[PET-MAD-S 1.6 (machine-learned potential)] ordered AlP0.5As0.5 (Cm), As-site Ge (site 2 of 2), site fraction 1/12: substitution energy = 2.14 eV
[MACE-MPA-0 (machine-learned potential)] AlBN2 (R3m), N-site C (site 4 of 4), site fraction 1/16: substitution energy = 2.27 eV
[PET-MAD-S 1.6 (machine-learned potential)] ordered Cd0.75Hg0.25S0.5Se0.5 (Pmm2), Se-site As (next to 2 Cd and 2 Hg), site fraction 1/8: substitution energy = 1.47 eV
[SevenNet-0 (machine-learned potential)] potassium hexachlorostannate (P21/c), K-site Cs, site fraction 1/8: substitution energy = -0.12 eV
[DFT-PBE] NiPS (P213), S-site Se, site fraction 1/8: substitution energy = 0.32 eV
[DFT-PBE] Cu2CeGe2 (I4/mmm), Ge-site Si, site fraction 1/10: substitution energy = -0.18 eV
[DFT-PBE] HfTa2C3 (C2/m), P substituting for C (site 1 of 2), 1 in 15: substitution energy = 1.70 eV
[DFT-r2SCAN] SnPtMgLi (F-43m), Mg-site Ti, site fraction 1/8 (remark: doubtful): substitution energy = -0.19 eV
[DFT-PBEsol] ordered Si0.5Sn0.5 (P3m1), Sn-site Bi (next to 4 Sn), site fraction 1/12: substitution energy = 0.59 eV
[PW91] HfSiSe (P4/nmm), C substituting for Se, under -1% of biaxial strain in the (001) plane, 1 in 16 (remark: doubtful: it includes the strain energy of another functional's geometry): substitution energy = 3.10 eV
[DFT-PBE] SrCdF4 (R-3m), Sc substituting for Sr, 1 in 4 (remark: doubtful: it includes the strain energy of another functional's geometry): substitution energy = 0.65 eV
[PET-MAD-S 1.6+D3(BJ) (machine-learned potential)] GaAl2In2Y3N8 (Cm), Y-site Ti (site 3 of 3), site fraction 1/6: substitution energy = -0.47 eV